Compound & Symmetry & Theory & Bulk elastic modulus [GPa] \\
\hline
ordered VRhGa0.5Al0.5 & #187 & MACE-MPA-0 (machine-learned potential) & 171 \\
HgBe2Te3 & Imm2 & SG4 & 54 \\
Ag5Cu2 & I4/mmm & MACE-MPA-0 (machine-learned potential) & 90 \\
Mg3CoO6 & #148 & PET-OMat-S (machine-learned potential) & 116 \\
SrSn2Te3 & #164 & DFT-LDA & 47 \\
Hf2Nb3MoN6 & #38 & SevenNet-0 (machine-learned potential) & 295 \\
ordered Hg0.75Cd0.25S & #38 & GGA-PBEsol & 60 \\
MoGe2 & #180 & r2SCAN meta-GGA & 176 \\
Cr3S4 & #148 & SevenNet-0 (machine-learned potential) & 39 \\
Au4CuGa & #65 & r2SCAN meta-GGA & 144 \\
CaCd2SSe2 & #44 & GGA-PBEsol & 48 \\
Lu3Cu3SeS5 & #157 & PET-OMat-S (machine-learned potential) & 78 \\
Co3Ga2Sn2 & #166 & PET-OMat-S (machine-learned potential) & 124 \\
C10H2I2O2S2 & #15 & rVV10 & 14 \\
Sc7Fe2Te2 & #44 & PET-OMat-S (machine-learned potential) & 69 \\
orthorhombic Cd2SnO4 & - & r2SCAN meta-GGA & 156 \\
Co7Cu & #44 & EAM (force field) & 180 \\
ordered In0.8Al0.2As0.6Sb0.4 & #44 & GGA-PBEsol & 52 \\
Nb2PdSe4 & #12 & PET-MAD-S 1.6 (machine-learned potential) & 80 \\
Ni3Co3Ga2 & #47 & GGA-PBEsol & 207 \\
Li2NbVS4 & #187 & r2SCAN meta-GGA & 85 \\
CaLaGaSn & Amm2 & r2SCAN meta-GGA & 51 \\
VMn2Al5 & #139 & SevenNet-l3i5 (machine-learned potential) & 120 \\
TaCoS5 & #63 & rVV10 & 49 \\